At the r2SCAN level, a (010)-oriented surface of KPr(SO₄)₂ (space group P1̄) (O termination above O and K) shows a perpendicular relaxation of the outermost oxygen atoms away from the slab's central plane of -0.10 Å.

According to r2SCAN, a (010)-oriented surface of SrCa₂In₂Ge (space group Cmcm) (Sr termination above 2 Ca) has a perpendicular relaxation of the outermost strontium atoms away from the slab's central plane of 0.06 Å.

According to r2SCAN, the (112) surface of Sr2CuWO6 (space group I4/m) (ending in half a plane of O over O) has a perpendicular relaxation of the outermost oxygen atoms away from the slab's central plane of -0.12 Å.

According to r2SCAN, the (001) surface of TaV2O6 (space group P42/mnm) (ending in VO2 over TaO2) has a perpendicular relaxation of the outermost oxygen atoms away from the slab's central plane of -0.01 Å and a perpendicular relaxation of the outermost vanadium atoms away from the slab's central plane of -0.27 Å.

At the r2SCAN level, the (010) surface of DyMnB4 (space group Pbam) (ending in 2 B over Dy) shows a perpendicular relaxation of the outermost boron atoms away from the slab's central plane of -0.11 Å.

At the r2SCAN+rVV10 level, a (011)-oriented surface of KC₆HO₄Cl₂·2H₂O (space group P2₁/c) (H (out of CHO) termination above O (out of CHO), H₂Cl (out of C₂H₂OCl), H, a half-occupied layer of O, C₂O (out of C₂H₂OCl), HO, CH (out of CHO), C, 2 O, HO, C₂HCl, CO (out of CHO) and KO) shows a perpendicular relaxation of the outermost hydrogen atoms away from the slab's central plane of -1.27 Å.

At the r2SCAN level, a (100)-oriented surface of La₂(SO₄)₃ (space group C2/c) (a half-occupied layer of O termination above S) shows a perpendicular relaxation of the outermost oxygen atoms away from the slab's central plane of 0.02 Å.

At the r2SCAN+rVV10 level, the (010) surface of Ga2SnSe4 (space group Cccm) (ending in half a plane of Sn over Se) shows a perpendicular relaxation of the outermost tin atoms away from the slab's central plane of -0.58 Å.

According to r2SCAN, a (100)-oriented surface of La₃CuO₂S₃ (space group Pnma) (S termination above LaO) has a perpendicular relaxation of the outermost sulfur atoms away from the slab's central plane of -0.13 Å.

At the r2SCAN level, a (130)-oriented surface of MgTa₂N₄ (space group Cmcm) (N termination above Mg) shows a perpendicular relaxation of the outermost nitrogen atoms away from the slab's central plane of 0.03 Å.

According to r2SCAN, a (110)-oriented surface of Y₃GaN (space group Pm3̄m) (a half-occupied layer of Y termination above YGaN) has a perpendicular relaxation of the outermost yttrium atoms away from the slab's central plane of -0.34 Å.

At the r2SCAN+rVV10 level, a (112̄0)-oriented surface of MgCd₄Te₅ (space group R3m) (MgCd₄Te₅ termination above MgCd₄Te₅) shows a perpendicular relaxation of the outermost magnesium atoms away from the slab's central plane of -0.58 Å and a perpendicular relaxation of the outermost cadmium atoms away from the slab's central plane of -0.59 Å.